DFT results

With DFT-r2SCAN, we obtain for V_O with added S near the a-SiO₂/a-InGaZnO₄ interface (at a depth of 1.3 Å in amorphous InGaZnO₄ from interface 1) (remark: one site in one model; includes a wider rearrangement of the stack; not checked against measurements) a binding energy (positive if bound) relative to a free S atom (charge +1 before and after) of 3.37 eV.